Calculated properties

| compound | space group | case | functional | remark | result | measured |
|---|---|---|---|---|---|---|
| CoRh<sub>3</sub>As<sub>4</sub> | Pm | - | r2SCAN | - | atomic volume 15.0 Å³ per atom | - |
| TiPt<sub>2</sub>S<sub>2</sub>Se<sub>4</sub> | P3m1 | lattice fixed to that of HfPt<sub>2</sub>S<sub>2</sub>Se<sub>4</sub> | MVS | - | computed VBM–CBM gap 0.21 eV | - |
| Ge<sub>2</sub>P<sub>2</sub>Te<sub>5</sub> | P-3m1 | - | rVV10 | - | formation enthalpy 0.07 eV atom⁻¹ | - |
| CaLa2ZrO6 | R3 | - | SevenNet-l3i5 (machine-learned potential) | without LO-TO splitting | highest optical phonon frequency at Γ 611 cm-1 | - |
| LaSi<sub>2</sub> (lanthanum disilicide) | P6<sub>3</sub>mc | - | RPA@r2SCAN | - | formation enthalpy -0.43 eV atom⁻¹ | LaSi2 (I41/amd): formation enthalpy = -44.4 kcal/mol, or -0.642 eV/atom (298 K) |
| Ta<sub>3</sub>W<sub>2</sub>Ru | P4/mmm | - | SOGGA | - | atomic volume 16.1 Å³ per atom | - |
| Cu<sub>2</sub>GeCl<sub>6</sub> | R-3 | - | r2SCAN+D3(BJ) | - | atomic volume 21.1 Å³ per atom | - |
| Ta<sub>2</sub>AuGa | Cmm2 | - | r2SCAN | - | mean density of states in a window of roughly ±0.2 eV centred on E<sub>F</sub> 0.445 states/eV per atom; avg. Fermi velocity v<sub>F</sub> 4.578 10⁵ m/s; direction-averaged Drude plasma frequency 4.357 eV; directionally averaged resistivity–mean free path product 16.07 10⁻¹⁶ Ω m² | - |
| Rb<sub>2</sub>PdHg<sub>2</sub>Cl<sub>8</sub> | C2/m | - | r2SCAN | - | mean bond length at the Hg site for 2-fold coordination 2.337 Å | - |
| Zr<sub>2</sub>Ir<sub>3</sub>Al<sub>2</sub> | R-3m | - | optB88-vdW | - | computed VBM–CBM gap 0.00 eV | - |
| BaPb2SnTe4 | P4/mmm | - | mBEEF | - | atomic volume 36.7 Å³ per atom | - |
| CoTe (cobalt(II) telluride) | P6<sub>3</sub>/mmc | lattice fixed to that of CrTe | r2SCAN | - | mean density of states in a window of roughly ±0.2 eV centred on E<sub>F</sub> 0.892 states/eV per atom; avg. Fermi velocity v<sub>F</sub> 3.574 10⁵ m/s; near-E<sub>F</sub> spin polarization -17.65 %; highest spin moment of any atom 2.107 Bohr magnetons | - |
| Pb<sub>2</sub>Fe<sub>2</sub>OS<sub>2</sub>F<sub>2</sub> | I4/mmm | (001) biaxial strain, ε = -1% | r2SCAN | doubtful: the run may have ended in a false, metastable or unconverged electronic or spin state | lowest optical phonon frequency at Γ (imaginary shown as negative) 43.11 cm-1 | - |
| ZrMn<sub>2</sub> | I4/mmm | - | HSE06 | - | atomic volume 14.0 Å³ per atom | - |
| NbSi2 | Cmcm | +2.4% biaxial strain in the (001) plane, other dimensions held | PBEsol | without LO-TO splitting | highest optical phonon frequency at Γ 414 cm-1 | - |
| SrSe<sub>2</sub> | C2/c | - | HSE06 | - | unit-cell parameter a 9.587 Å; lattice parameter b 4.756 Å; unit-cell parameter c 8.868 Å; density 4.615 g/cm^3; average distance from each atom to its closest neighbor 2.655 Å; conventional-cell β 119.1 ° | - |